First-principles data

Q: What does PET-OMat-S+D3(BJ) (machine-learned potential) give for Te1 Zn1 (under biaxial strain of +1% in the (111) plane)?
A: The energy relative to the unstrained structure is 1.520 meV/atom and the mean in-plane normal stress in the tension-positive convention is 0.875 GPa.